First-principles data

PBEsol + dilute-defect thermodynamics predicts that Os2Al3 in I4/mmm (Os-rich by 0.2 at.%) (remark: the same calculation in r2SCAN missed its lab check on diffusion in compounds; uses lower magnetic states in which it wasn't relaxed) has an effective Ea of diffusion by the Al vacancy mechanism at 300 °C, basal plane, sum of formation and migration energies of 2.72 eV, a Q_eff ⊥ c (300 °C, Al antisite-vacancy pair, formation + migration) of 7.22 eV, a Q_eff ⊥ c (300 °C, Os antisite-vacancy pair, formation + migration) of 2.59 eV and an in-plane (basal) effective diffusion activation energy for interstitial Al at 300 °C, sum of formation and migration energies of 5.69 eV. optB88-vdW//rev-vdW-DF2 gives SiO on Al-terminated RuAl(100) (remark: the same calculation in rev-vdW-DF2 missed its lab check on binding energies) a harmonic-oscillator adsorption free energy at 10 Pa, 200 °C of -1.27 eV, a harmonic-oscillator adsorption free energy at 10 Pa, 300 °C of -1.02 eV and a harmonic-oscillator adsorption free energy at 10 Pa, 400 °C of -0.77 eV. r2SCAN on r2SCAN+rVV10 geometries gives one He atom in amorphous Nb2O5 (remark: not checked against measurements; a learned potential made the glass) an overall permeation barrier along the optimal minimum-energy path (MEP) through the glass, referenced to the isolated gas species (5-cell median) of 0.58 eV and a median diffusion activation energy ED (5 cells, maximum along the most favourable pathway through the glass, measured from the most stable site) of 0.58 eV. optB88-vdW//rev-vdW-DF2 gives Ir(cod) adsorbed on Si-terminated IrSi(011) (axes b < a < c) (cod: 1,5-cyclooctadiene) (remark: the same calculation in rev-vdW-DF2 missed its lab check) a formation energy relative to Ir(s), CH4(g) and H2(g) of 6.12 eV. r2SCAN+rVV10 gives the ligand transfer F* + Hhfac → hfac* + HF, which hands hfac to a top Zr atom (originally bonded to 5 F and 3 O) on fluorinated (-111) facet of m-ZrO2 carrying 18.0 F per square nanometre (1.33 nm² surface cell) (remark: not checked against measurements; the starting site has a lower form; the surface is metastable, as it has a lower form) a pre-reaction adsorption energy, negative for a bound state of -0.76 eV, a reaction energy ΔE = E(separated products) − E(separated reactants) of -0.13 eV and a reaction energy before product desorption, relative to the separated reactants of 0.36 eV. ωB97M-V/SMD//B3LYP-D4 predicts that the aqueous oxidation of the Si-As bond of SiH2(OH)-AsH2 (a cluster model of arsenic-doped silicon) by HO2⁻ (microsolvated by 3 additional H2O, c(etchant) = 1 mol/L, oxidation in multiple steps) (remark: this method missed its lab check) has a Gibbs free energy of the reactant complex relative to the separated reactants at 25 °C of -10.8 kJ/mol, a free energy of the Si–O bond-forming transition state TS1 relative to the isolated reactants at 25 °C of 23.2 kJ/mol, a free energy of the adduct intermediate relative to the isolated reactants at 25 °C of -4.7 kJ/mol, a Gibbs free energy of TS2 (As–O bond formation, Si–As and O–O bond cleavage, H transfer) relative to the separated reactants at 25 °C of 26.5 kJ/mol and a free energy of the product complex with respect to the isolated reactants at 25 °C of -386.9 kJ/mol. scalar-relativistic Hartree-Fock gives the titanium–cadmium neutral-atom pair in isolation (lowest electronic state found, relative to the separated-atom limit) (remark: not checked against measurements) an interatomic potential at 0.3 Å of 7068.6 eV, an interatomic potential at 0.35 Å of 4757.4 eV, an interatomic potential at 0.4 Å of 3332.8 eV, an interatomic potential at 0.45 Å of 2407.9 eV, an interatomic potential at 0.5 Å of 1789.1 eV and an interatomic potential at 0.6 Å of 1018.6 eV. HSE06 on r2SCAN geometries gives a Ga atom (bonded to 4 O; 2.89 Å from the defect) at interstitial H (charge -1; as a hydroxyl; nearest metals Zn at 2.5 Å, Zn at 2.6 Å, Ga at 2.9 Å, In at 3.4 Å and Ga at 3.5 Å) in amorphous In-Ga-Zn oxide (In:Ga:Zn = 1:1:2) (remark: such values missed their lab check; a learned potential made the glass; metals trap two of the electrons, and in HSE06 such forms are almost never as stable as charge +1; the sign means little, as η is near 1) a ⁷¹Ga quadrupole coupling constant (C_Q) of 17.2 MHz. DFT-PBEsol predicts that 6-atom bismuth cluster on the (110) surface of molybdenum (before reaction with the surface) (remark: the same calculation in r2SCAN+rVV10 missed its lab check) has an energy of the heaped or upright form less the flat-lying form of 4.58 eV. r2SCAN+rVV10 predicts that an S atom (in a molecule with no bond to the surface; bonded to H and C; accepting an H bond from O) of intact adsorbed PhSH on α-cristobalite SiO2(101) surface with 4.9 single silanol groups per nm² (adsorbate coverage of 0.61 per nm²) has a sulfur–hydrogen bond length of 1.35 Å, a sulfur–carbon bond length of 1.76 Å, a length of the hydrogen bond accepted from oxygen, measured between H and the acceptor of 2.53 Å and a vertical distance above the highest heavy atom of the adsorbate-free surface of 2.2 Å. transition-state theory on r2SCAN+rVV10 predicts that the reaction HfCl4 → HfCl3* + Cl* at a full inhibitor layer of butylamine (bound by BuNH2 → C4H10N* + ½ H2; 6.1 per nm²) on Cu(111) (clean surface) (supercell area 1.48 nm², p_gas = 10 Pa) (remark: not checked against measurements; an inhibitor lifts off the surface, over an unknown barrier; from a constrained structure, not a true saddle; includes a rearrangement of the surface; the inhibitors move aside, over an unknown barrier; with estimated vibrations) has an Arrhenius activation energy for reaction from the adsorbed state (250 °C) of 0.39 eV, a log10 of the prefactor of the reaction from the adsorbed state in s⁻¹ at 250 °C of 12.7, a lg(k/s⁻¹) for the reaction starting from the adsorbed state, 250 °C of 9.0 and a log10 of the forward turnover frequency in s⁻¹ at 250 °C, neglecting the reverse reaction of -1.6. r2SCAN+rVV10 gives MeOH adsorbed on Si(100)-(2×1), with one H on each dimer atom (coverage 0.85 per nm², intact) a surface preparation energy (distortion to the adsorption geometry) of 0.01 eV, an adsorbate distortion energy of 0.00 eV, an adsorbate-surface interaction energy relative to the deformed fragments of -0.30 eV, a non-local dispersion part of the adsorption energy of -0.16 eV, a ZPE change on adsorption of 0.02 eV and a highest normal-mode wavenumber of the adsorbate in the harmonic approximation of 3784 cm-1.